Calculated properties

With DFT-PBE, we obtain for B1 OZn ((111) in-plane biaxial strain of +2%, no out-of-plane cell relaxation) a static permittivity of 43.9. Experimentally, unstrained OZn (P63mc) has a static permittivity of 8.8 (298 K).

With DFT-PBEsol, we obtain for CTiO4 (space group F-43m) a static permittivity of 7.8.

Calculations on rutile HfO₂ with DFT-PBEsol yield a static permittivity of 26.1. As measured, HfO2 (phase not stated) has a static permittivity of 21 (approximate value).

With DFT-PBE, we obtain for SSeZn₂ (space group P4̄m2) ((001) in-plane biaxial strain of +2%, no out-of-plane cell relaxation) a static permittivity of 10.8.

With DFT-r2SCAN, we obtain for ScAlO3 (space group Cm) a static permittivity of 18.0.

Calculations on HfO₈Sn₃ (space group P2) with DFT-PBEsol yield a static permittivity of 14.6.

With DFT-PBEsol, we obtain for sinoite (N₂OSi₂) (+2% (100) biaxial strain) a static permittivity of 6.3. Experiment gives N2OSi2 (Cmc21) a static permittivity of 6.1 (ceramic, sintered with lithium oxide additive).

With DFT-PBEsol, we obtain for MgCdZnTe3 (space group P3m1) (remark: doubtful) a static permittivity of 10.6.